Formula	Space group	System	Method	E$_{surf}$ [J/m^2]
CsRb2Cu3(AsO4)2	R-3m	(01-12) surface	r2SCAN	0.35
Al$_2$SiO$_5$(11$\bar{2}$) surface	C2/c	-	r2SCAN	1.64
Ag$_{23}$InS$_8$Br$_8$(10$\bar{1}$) surface	C2	-	r2SCAN	0.19
RbGeCl$_3$(010) surface	Pna2$_1$	-	r2SCAN+rVV10	0.14
Zn$_8$Al$_8$BiAs$_7$S$_8$(31$\bar{1}$) surface	Cm	-	r2SCAN	0.59
PtSbAs(001) surface	Pbca	-	r2SCAN+rVV10	1.15
BaPdPtIn$_2$(100) surface	P4/nmm	-	r2SCAN	0.79
Li3CuGa4Si8O24	C2	(11-1) surface	r2SCAN	1.23